DFT results

amorphous InGaZnO4, O atom (bonded to 2 In, 1 Ga and 1 Zn; 2.45 Å from the defect) at an O vacancy holding one H (charge -1; as H on metal; the missing O was bonded to 3 In; nearest metals In at 1.9 Å, In at 2.0 Å, In at 2.2 Å, Zn at 3.0 Å and In at 3.1 Å) by r²SCAN (remark: such values missed their lab check; a learned potential made the glass; it may ionize in a larger cell; metals trap two of the electrons, and in HSE06 such forms are almost never as stable as charge +1) -> ¹⁷O quadrupolar coupling constant C_Q 1.65 MHz, quadrupolar asymmetry parameter η_Q 0.27
a-Ga₂O₃, O atom (bonded to 3 Ga; 3.84 Å from the defect) at an O vacancy (charge 0; the missing O was bonded to 3 Ga; nearest metals Ga at 1.5 Å, Ga at 1.7 Å, Ga at 2.2 Å, Ga at 3.3 Å and Ga at 3.5 Å) by LAK on r2SCAN geometries (remark: such values missed their lab check; a learned potential made the glass) -> ¹⁷O quadrupolar coupling constant C_Q 5.00 MHz
amorphous 1:2:1 indium-gallium-zinc oxide, O atom (bonded to 3 In and 1 Ga; to 2 In and 1 Ga without the defect; 2.74 Å from the defect) at an O vacancy holding one H (charge -1; as H on metal; the missing O was bonded to 2 In and 1 Ga; nearest metals Ga at 1.6 Å, In at 1.9 Å, In at 2.3 Å, In at 3.2 Å and Zn at 3.3 Å) by LAK on r2SCAN geometries (remark: such values missed their lab check; a learned potential made the glass; metals trap two of the electrons, and in HSE06 such forms are almost never as stable as charge +1) -> ¹⁷O quadrupolar coupling constant C_Q 2.25 MHz
amorphous In-Ga-Zn oxide (In:Ga:Zn = 4:1:1), O atom (bonded to 3 In and 1 Zn; 2.54 Å from the defect) at an O vacancy (charge 0; the missing O was bonded to 4 In; nearest metals In at 1.6 Å, In at 2.0 Å, In at 2.2 Å, In at 2.6 Å and Ga at 3.7 Å) by HSE06 on r2SCAN geometries (remark: such values missed their lab check; a learned potential made the glass; it may ionize in a larger cell) -> ¹⁷O quadrupolar coupling constant C_Q -2.04 MHz
amorphous In-Zn oxide (In:Zn = 1:1), O atom (bonded to 3 In and 1 Zn; 3.49 Å from the defect) (the higher in coupling of 2 such) at an O vacancy (charge 0; the missing O was bonded to 1 In and 3 Zn; nearest metals Zn at 1.5 Å, Zn at 1.7 Å, Zn at 1.7 Å, Zn at 2.7 Å and In at 3.0 Å) by LAK on r2SCAN geometries (remark: such values missed their lab check; a learned potential made the glass; it may ionize in a larger cell; includes a lasting rearrangement of the glass; the sign means little, as η is near 1) -> ¹⁷O quadrupolar coupling constant C_Q -2.57 MHz
amorphous 3:1:1 indium-gallium-zinc oxide, O atom (bonded to 1 In, 1 Ga and 1 Zn; 3.25 Å from the defect) at interstitial H (charge +1; as a hydroxyl; nearest metals Zn at 2.4 Å, Zn at 2.4 Å, In at 2.6 Å, Zn at 2.8 Å and Zn at 2.9 Å) by r²SCAN (remark: such values missed their lab check; a learned potential made the glass) -> ¹⁷O quadrupolar coupling constant C_Q 4.31 MHz, quadrupolar asymmetry parameter η_Q 0.81
Ga-Zn-O in the amorphous phase (Ga:Zn at. ratio 1:2), O atom (bonded to 1 Ga and 2 Zn; 2.88 Å from the defect) at interstitial H (charge +1; as a hydroxyl; nearest metals Ga at 2.4 Å, Zn at 2.5 Å, Zn at 2.5 Å, Zn at 2.6 Å and Zn at 2.8 Å) by LAK on r2SCAN geometries (remark: such values missed their lab check; a learned potential made the glass; includes a lasting rearrangement of the glass) -> ¹⁷O quadrupolar coupling constant C_Q 4.46 MHz
amorphous 4:2:3 indium-gallium-zinc oxide, O atom (bonded to 2 In and 1 Ga at 1.84 to 2.19 Å), defect-free, quenched sample 6 by r2SCAN with semicore states (remark: such values missed their lab check; a learned potential made the glass; the sign means little, as η is near 1) -> ¹⁷O quadrupolar coupling constant C_Q 4.74 MHz
amorphous 10:1:1 indium-gallium-zinc oxide, O atom (bonded to 3 In; 2.89 Å from the defect) at interstitial H (charge +1; as a hydroxyl; nearest metals In at 2.5 Å, In at 2.6 Å, Zn at 2.8 Å, In at 3.1 Å and Ga at 3.3 Å) by HSE06 on r2SCAN geometries (remark: such values missed their lab check; a learned potential made the glass) -> ¹⁷O quadrupolar coupling constant C_Q 4.70 MHz
a-In₂O₃, O atom (bonded to 4 In at 2.10 to 2.22 Å), defect-free, quenched sample 2 by r²SCAN (remark: such values missed their lab check; a learned potential made the glass) -> ¹⁷O quadrupolar coupling constant C_Q -0.91 MHz, quadrupolar asymmetry parameter η_Q 0.56
amorphous 5:1:3 indium-gallium-zinc oxide, O atom (bonded to 1 In and 2 Zn; to 2 In and 2 Zn without the defect; 2.81 Å from the defect) at interstitial H (charge -1; as a hydroxyl; nearest metals Zn at 2.4 Å, Zn at 2.5 Å, In at 2.5 Å, In at 2.9 Å and In at 3.3 Å) by HSE06 on r2SCAN geometries (remark: such values missed their lab check; a learned potential made the glass; it may ionize in a larger cell; metals trap two of the electrons, and in HSE06 such forms are almost never as stable as charge +1; includes a lasting rearrangement of the glass) -> ¹⁷O quadrupolar coupling constant C_Q -3.47 MHz
amorphous 2:1:3 indium-gallium-zinc oxide, O atom (bonded to 2 In, 1 Ga and 1 Zn; 3.67 Å from the defect) at interstitial H (charge -1; as H on metal; nearest metals Ga at 1.7 Å, Zn at 2.0 Å, Zn at 2.4 Å, Zn at 2.8 Å and Zn at 3.2 Å) by HSE06 on r2SCAN geometries (remark: such values missed their lab check; a learned potential made the glass; usually not the lowest form at this charge) -> ¹⁷O quadrupolar coupling constant C_Q 2.68 MHz